First-principles data

| Formula | Space group | Case | Functional | Remark | Result |
|---|---|---|---|---|---|
| amorphous In-Ga-Zn oxide (In:Ga:Zn = 5:1:6) | - | Zn atom (bonded to 4 O; 2.15 Å from the defect) at an O vacancy holding one H (charge -1; as H on metal; the missing O was bonded to 4 Zn; nearest metals Zn at 1.8 Å, Zn at 1.9 Å, Zn at 2.1 Å, Zn at 2.1 Å and Ga at 3.5 Å) | HSE06 on r2SCAN geometries | such values missed their lab check; a learned potential made the glass; it may ionize in a larger cell; metals trap two of the electrons, and in HSE06 such forms are almost never as stable as charge +1 | quadrupole coupling C_Q of ⁶⁷Zn 36.0 MHz |
| ZrHfO4 | Pc | Si substituting for Hf complexed with an O vacancy defect, on the O site with 2 Hf + 1 Zr neighbours at a mean 2.11 Å, net spin 0 μB at charge 0 and 1 μB at charge -1, in a metastable form at charge -1 | DD-r2SCAN | it has rearranged away from the named sites; such values missed their lab check | vertical photoionization energy (electron release from charge -1) 1.80 eV |
| AlInP2 | P-4m2 | Rh substituting for In | DD-RSH-CAM | less sure for a partly filled d or f shell | transition level above valence band (+1/0) 0.64 eV; transition level below conduction band (+1/0) 1.74 eV; transition level above valence band (0/-1) 1.02 eV; transition level below conduction band (0/-1) 1.36 eV; transition level above valence band (-1/-2) 1.99 eV; transition level below conduction band (-1/-2) 0.39 eV |
| an adatom of Mn on free-standing monolayer 2H-MoS2 | - | - | rev-vdW-DF2 | such values missed their lab check | transition level above valence band (+2/+1) -0.27 eV; transition level below conduction band (+2/+1) 2.00 eV; transition level relative to the vacuum level (+2/+1) -6.43 eV |
| the aqueous cleavage of the Si-N bond of SiF3-NHSiH3 (a cluster model of silicon nitride) by HF | - | no further explicit waters, etchant at 1 mol/L, associative path | ωB97M-V/SMD//B3LYP-D4 | this method missed its lab check; ωB97M-V's Si-N barriers are far below those from measured etch rates | Gibbs energy barrier at 25 °C (largest rise from the reactants or any minimum reached first) 82.3 kJ/mol; log10 of the Eyring rate per bond in s⁻¹ (25 °C, 1 mol/L of etchant) -1.6; log10 of the second-order Eyring rate constant per bond in L mol⁻¹ s⁻¹ (25 °C, dilute limit) -1.6 |
| SiH2I2 on Si-terminated tetragonal MoSi2(112) with 2.4 (CH3)3CN nm⁻² preadsorbed | - | 1.65 nm² cell | RPBE//rev-vdW-DF2 | the same calculation in rev-vdW-DF2 missed its lab check on clean surfaces; the clean surface's cell may differ in width | change in adsorption energy from the clean surface (positive if weaker) 0.06 eV |
| antipolar orthorhombic (Pbca) ZrO2 with Be on 3.12% of the cation sites and compensating vacancies on 1.56% of the O sites | - | clamped to the polar phase's (001) plane at +2% biaxial strain, in its own lowest orientation, one quasi-random Zr31BeO63 cell | r2SCAN | not checked against measurements | computed band gap (counting any defect levels) 4.2 eV |
| hydroxylated α-cristobalite SiO2(101) (single silanols, 4.9 OH/nm²) | - | reaction O-AlEt2* + H2O2 → O-AlEt(OOH)* + C2H6 (co-reactant's ligand exchange; following O-H* + AlEt3 → O-AlEt2* + C2H6; the grafted Al is bonded to one O and one OH of the surface), 1.63 nm² cell | r2SCAN+rVV10 | not checked against measurements; includes a rearrangement after desorption | desorption energy of the gaseous product -0.08 eV |